First-principles data

K4Zn2Sn12Ge9 in P42/mmc, no. 131, (102) facet
functional: r2SCAN
remark: may be polar
surface energy σ: 0.64 J m⁻²

Re3Ru2OsB9 in P63mc, no. 186
functional: r2SCAN
mean atomic volume: 9.5 Å³/atom

Bi4Ti3O12 in I-43d, no. 220
functional: r2SCAN
G-modulus: 31 GPa
elastic modulus (E): 75 GPa

ScAs in P-6m2, no. 187
functional: Boltzmann transport with scattering in proportion to the density of states (r2SCAN's bands fitted to HSE06's, with spin-orbit coupling)
Seebeck coefficient S at 600 K and zero doping for a scattering rate proportional to the density of states: 69 μV/K
thermoelectric power for 10²⁰ electrons/cm³ at 600 K assuming a relaxation time inversely proportional to the density of states: 71 μV/K
S (p = 10²⁰ cm⁻³, T = 600 K, τ⁻¹ ∝ DOS): 49 μV/K

Pt6Si5 in P21/m, no. 11, (10-1) facet
functional: r2SCAN
work function Φ: 4.84 eV

RbSbTe4 in P-1, no. 2
functional: r2SCAN+rVV10
ΔHf: -0.37 eV/atom

BaC2O5 in Cm, no. 8
functional: HSE06
remark: without LO-TO splitting
maximum zone-center phonon frequency (no LO-TO splitting): 1748 cm⁻¹

Ta2AlC MAX phase
functional: r2SCAN
calculated E_gap: 0.00 eV
measured: band gap 0 eV (211 MAX phase, a metal, no gap)